Formula	Case	Method	Remark	Bond dissociation energy (BDE) at 0 K [eV]
Rh(OAc)3(g) dissociating to Rh(OAc)2(g) and OAc(g)	-	B2GP-PLYP-D3(BJ)//ωB97X-D3(BJ)	not checked against measurements	3.03
unimolecular decomposition of SiHF2Cl(g) to SiHFCl(g) and F(g)	-	B2GP-PLYP-D3(BJ)//ωB97X-D3(BJ)	not checked against measurements	6.77
unimolecular decomposition of TaH2Cl(g) to TaHCl(g) and H(g)	-	ωB97M-V//ωB97X-D3(BJ)	not checked against measurements; a ground state's spin is unsure	3.27
(SiF3)2O(g) dissociating to SiF3O(g) and SiF3(g)	parent molecule: hexafluorodisiloxane	PBE0-D3(BJ)//ωB97X-D3(BJ)	not checked against measurements	6.17
unimolecular decomposition of LaI3(g) to LaI2(g) and I(g)	-	PBE0-D3(BJ)//ωB97X-D3(BJ)	not checked against measurements	3.87
the gas-phase dissociation C3H6 → CH3CCH2 + H	parent molecule: propene	B2GP-PLYP-D3(BJ)//ωB97X-D3(BJ)	not checked against measurements	4.50
the gas-phase dissociation InFCl → InF + Cl	-	B2GP-PLYP-D3(BJ)//ωB97X-D3(BJ)	not checked against measurements	1.63
unimolecular decomposition of RuOBr3(g) to RuOBr2(g) and Br(g)	-	B2GP-PLYP-D3(BJ)//ωB97X-D3(BJ)	not checked against measurements; a ground state's spin is unsure	2.01
gas-phase dissociation In(EtCp)Me → InMe + EtCp	-	PBE0-D3(BJ)//ωB97X-D3(BJ)	not checked against measurements	1.14
unimolecular decomposition of SiF2Cl(g) to SiFCl(g) and F(g)	-	CCSD(T)//ωB97X-D3(BJ)	not checked against measurements	4.58
gas-phase dissociation In(EtCp)Me2 → In(EtCp)Me + CH3	-	B2GP-PLYP-D3(BJ)//ωB97X-D3(BJ)	not checked against measurements	2.45
gas-phase dissociation Ta(OMe) → Ta + OCH3	-	B2GP-PLYP-D3(BJ)//ωB97X-D3(BJ)	not checked against measurements; includes a large, rough spin-orbit shift; spin-contaminated; an atom's spin-orbit lowering may be too small	4.36
gas-phase dissociation EtCpH → EtCp + H	parent molecule: 1-ethylcyclopentadiene	CCSD(T)//ωB97X-D3(BJ)	not checked against measurements	3.46
gas-phase dissociation SiH3CH2SiH2Me → CH3SiH2CH2SiH2 + H	parent molecule: 1,3-disilabutane	ωB97M-V//ωB97X-D3(BJ)	not checked against measurements	3.92
InH3(PH3)(g) dissociating to InH3(g) and PH3(g)	-	r2SCAN-D4//ωB97X-D3(BJ)	not checked against measurements	0.44
unimolecular decomposition of MgCl(NH2)(g) to Mg(NH2)(g) and Cl(g)	-	r2SCAN-D4//ωB97X-D3(BJ)	not checked against measurements	4.79
gas-phase dissociation MoCp(OMe) → Mo(OMe) + Cp	-	B2GP-PLYP-D3(BJ)//ωB97X-D3(BJ)	not checked against measurements	4.48
unimolecular decomposition of POI(g) to PI(g) and O(g)	-	ωB97M-V//ωB97X-D3(BJ)	not checked against measurements	6.36
unimolecular decomposition of TiCl3(g) to TiCl2(g) and Cl(g)	-	r2SCAN-D4//ωB97X-D3(BJ)	not checked against measurements	4.70
gas-phase dissociation BMe2(OSiMe3) → BMe2 + OSiMe3	-	PBE0-D3(BJ)//ωB97X-D3(BJ)	not checked against measurements	6.20
gas-phase dissociation InH2Me → InHMe + H	-	CCSD(T)//ωB97X-D3(BJ)	not checked against measurements	3.03
gas-phase dissociation ZrCl4(NCMe) → ZrCl4 + MeCN	NCMe: acetonitrile	PBE0-D3(BJ)//ωB97X-D3(BJ)	not checked against measurements	0.71
gas-phase dissociation Zr(MeCp)Me(OMe) → Zr(MeCp)Me + OCH3	-	ωB97M-V//ωB97X-D3(BJ)	not checked against measurements	5.13
gas-phase dissociation InH2(NEt2) → InH(NEt2) + H	-	ωB97M-V//ωB97X-D3(BJ)	not checked against measurements	3.07